Computed values

formula, space group, functional, remark, magnetic moment [μB per atom]
Zn4SiO6, "I-4, #82", HSE06, -, 0.00
VNiAs, "Pnma, #62", r²SCAN, -, 0.00
CaCd2P2, "P-3m1, #164", r²SCAN, -, 0.00
MoRuP, Pnma, r²SCAN, -, 0.00
LiSrAgSiS4, "I-4, #82", HSE06+D3, -, 0.00
InNb2O6, "P42/mnm, #136", r²SCAN, the magnetic order is undecided, 0.11
ZnPt2Te2, "R-3m, #166", r2SCAN+rVV10, -, 0.00
RbBa2Bi2O7, I4/mmm, r²SCAN, -, 0.00